Computed values

## lithium uranium nitride (LiUN2) in I4_1/amd, (001) face, 11.0 Å film
PBEsol+D3(BJ) results
work function: 1.8 eV